Computed values

crystal; space group; theory; result
CrZrOF5; P1; r2SCAN+U; "ρ_calc 3.59 g/cc; signed distance to the hull of all other phases (positive above) 74 meV per atom"
Cr3Re2C3; P-6m2; r²SCAN; "elastic shear modulus 182 GPa; Young's modulus of elasticity 454 GPa"
manganese carbodiimide (MnCN2); R-3m; r²SCAN; magnetization μ_0M (r2SCAN) 0.00 T
Tl2AgAuS2; C2/c; r²SCAN; calculated lowest direct bandgap 1.07 eV
Hf2CS2; P-3m1; HSE; calculated band gap E_g 0.00 eV
LaVO2N; P212121; r²SCAN; "site magnetic moment (max.) 0.73 μ_B; spontaneous magnetization 0.00 T; lowest energy among non-FM spin configurations, referenced to FM -36 meV per magnetic atom"
CeIrCu; Pnma; r²SCAN; ΔE_f -0.52 eV atom⁻¹
potassium arsenite (KAsO2); Ibam; r²SCAN; high-frequency dielectric constant ε_∞ (r2SCAN) 3.03